gas-phase reaction Zr(NHMe)(OMe)3 → ZrH(OMe)3 + HN=CH2 by r²SCAN-D4//PBE0-D3(BJ) (remark: not checked against measurements; the saddle lies below the separated products) => activation enthalpy at 298 K (one step) 168.4 kJ/mol
Sn_4 cluster on graphene, most stable flat-lying geometry by r²SCAN+rVV10 => shortest Sn-Sn distance within the cluster 2.82 Å, shortest distance to a surface C atom 3.49 Å, net Bader charge on the cluster 0.08 e, net Hirshfeld spin moment on the cluster 0.0 μB, adhesion energy against the free cluster frozen in this shape (positive if bound) 0.72 eV
gallium nitride (GaN), fluorine–vacancy defect pair (F_i–V_Ga), charge +1, spin 3/2, about C3v symmetry, nucleus: Ga with 4 N at 1.94 to 1.96 Å, 4.71 Å from the atom with the most spin, mean of 6 alike by DD-PBE0 on HSE06 geometries (remark: a state with opposed spins is lower; the ground state is unsure; the isotropic part lacks core polarization) => isotropic ⁶⁹Ga hyperfine coupling a 1.93 MHz, axial ⁶⁹Ga hyperfine coupling b (A∥ = a + 2b) 0.76 MHz
monoclinic ZrO2, vacancy–aluminum defect pair (V_O–Al_Zr), +1 charge state, on the oxygen site with 3 zirconium neighbors between 2.05 and 2.16 Å by DFT (r2SCAN) (remark: such values missed their lab check, which had only other elements) => initial-state Zr 3d binding-energy shift from the perfect crystal (one atom 3.1 Å from the defect's centre) 0.04 eV, initial-state Zr 3d binding-energy shift from the perfect crystal (one atom 3.2 Å from the defect's centre) 0.19 eV, initial-state Zr 3d binding-energy shift from the perfect crystal (one atom 3.3 Å from the defect's centre) 0.33 eV, initial-state Zr 3d binding-energy shift from the perfect crystal (one atom 5.8 Å from the defect's centre) 0.39 eV
amorphous In2O3, O atom (bonded to 4 In; 3.76 Å from the defect) at an O vacancy holding two H (charge +2; as one H on metal and a hydroxyl; the missing O was bonded to 4 In; nearest metals In at 2.0 Å, In at 2.1 Å, In at 2.7 Å, In at 2.8 Å and In at 3.8 Å) by DFT (r2SCAN) (remark: not checked against measurements; a learned potential made the glass; without the cell's charged background, about 0.2 eV higher per unit of positive charge; with the core hole its sign may differ) => initial-state O 1s binding-energy shift (relative to its element's mean in the defect-free film) 0.07 eV, initial-state O 1s binding-energy shift (relative to the same atom without the defect) 0.11 eV
adsorbed ZnCl2 on amorphous InGaZnO4 at an OH coverage of 6.9 groups per nm², non-dissociative adsorption, θ = 0.86 nm⁻² by RPBE-D3//r²SCAN+rVV10 (remark: not checked against measurements; one small patch, and a learned potential made the glass; the surface is metastable, as it has a lower form; a bond of the surface opens) => adsorption energy (negative if bound) -1.73 eV
non-crystalline In–Ga–Zn oxide with [In]:[Ga]:[Zn] = 1:1:2, O atom (bonded to 2 In, 1 Ga and 1 Zn at 1.90 to 2.25 Å), pristine structure from quench run 1 by HSE06 on r²SCAN geometries (remark: such values missed their lab check; a learned potential made the glass) => quadrupole coupling C_Q of ¹⁷O 4.19 MHz
a-SiO2 with an OH site density of 4.1 sites/nm², reaction [C2H3O2]* + Ru(tmm)(CO)3 → [C2H3O2]Ru(tmm)(CO)2* + CO (Ru(tmm)(CO)3 = tricarbonyl(trimethylenemethane)ruthenium) at a full inhibitor layer of acetic acid (bound by AcOH + OH* → C2H3O2* + H2O; 3.4 per nm²), in-plane cell area 1.45 nm² by ωB97M-V//r²SCAN+rVV10 (remark: not checked against measurements; one patch of a glass that a learned potential made; the slab has a lower form) => reaction energy (from the separated reactants to the adsorbed products) 0.49 eV, reaction energy (from the separated reactants to the separated products) 0.65 eV
gaseous BaS, name: barium monosulfide by binary-encounter-Bethe (BEB) theory on Hartree-Fock orbitals with an ωB97M-V threshold (remark: not checked against measurements; too low, as an outer core shell is left out) => total electron-impact ionization cross section at 8 eV 2.59 Å², total electron-impact ionization cross section at 10 eV 5.68 Å², total electron-impact ionization cross section at 12 eV 8.07 Å², total electron-impact ionization cross section at 15 eV 10.5 Å², total electron-impact ionization cross section at 20 eV 12.9 Å², total electron-impact ionization cross section at 30 eV 14.6 Å²
the bcc W(110) / 12.3 B atoms per nm² / bcc W(110) junction, listed from the bottom up, close-packed rows parallel by PBEsol + spin-orbit coupling + Landauer transport (remark: the same calculation in r2SCAN missed its lab check on sharp joins of pure metals; an idealized interface) => specific resistance 1.35 fΩ m², mean electron reflection probability 50.2 %, Landauer conductance per area 0.3720 ×10¹⁵ S/m²
gaseous methoxo(methyl)bis(methylcyclopentadienyl)zirconium (Zr(MeCp)2Me(OMe)), C atom (bonded to 3 H and C; one of 2 alike), gas phase, single molecule by r²SCAN on r²SCAN+rVV10 geometries => Bader charge of C (ground state) 0.11 e, Bader charge of C (with the core hole, counting its charge) -1.11 e, range of the initial-state C 1s shifts over the like atoms (highest less lowest) 0.07 eV
BCl3 adsorbed on Mo(321) by rev-vdW-DF2 (remark: some starts fell apart, so it may be short-lived) => zero-point energy change on adsorption -0.01 eV, net Bader charge on the adsorbate -0.88 e, work function change on adsorption (one adsorbate per 1.11 nm²) -0.01 eV, highest harmonic wavenumber of the adsorbate 605 cm-1
gas-phase reaction SiCl3CH2CHCH2 → CH2CHCH2Cl + SiCl2 by transition-state theory on r²SCAN-D4//PBE0-D3(BJ) with Lindemann falloff (remark: the same calculation in ωB97M-V missed its lab check on main-group rates; the saddle lies below the separated products) => log10 of the rate constant in s⁻¹ (300 °C, in 100 Pa of N2) -15.7
CuAu-ordered GaAlAs2 in P-4m2, Zr on Ga's site, an ordered alloy by hybrid DFT (HSE06) (remark: less sure for a partly filled d or f shell; this method missed its lab check) => transition level above valence band (+1/0) 1.21 eV, transition level below conduction band (+1/0) 0.64 eV
N at the coincidence interface of Ru(0001) with N-terminated TiN(111), one solute atom per 1.01 nm², matched at 16:13 surface cells, rotated by 13.9°, TiN strained by 0.3% and 0.3% by DFT (r2SCAN) (remark: not checked against measurements; an idealized interface, with no sites tried inside the TiN) => free-surface segregation energy from an interstitial site in bulk Ru (negative if bound) (solute on the Ru fracture surface) -3.08 eV
the reaction Co(Cp)* + O* → Co* + cyclo[CH(O)CHCHCHCH]* on Co(0001) by harmonic transition-state theory on RPBE//rev-vdW-DF2 (remark: the saddle is only one stage's, and another may be higher; a lower path, on which other bonds change too, may exist; DFT didn't follow the whole path) => log10 of the forward rate constant in s⁻¹ (200 °C, per site at unit coverages) -19.2, log10 of the forward rate constant in s⁻¹ (300 °C, per site at unit coverages) -13.8, log10 of the forward rate constant in s⁻¹ (400 °C, per site at unit coverages) -10.0, log10 of the backward rate constant in s⁻¹ (300 °C, per site at unit coverages) 3.2